| formula | symmetry | theory | volume [Å³ per atom] |
|---|---|---|---|
| Cd4Rh2HgSi | R3m | optB88-vdW | 20.1 |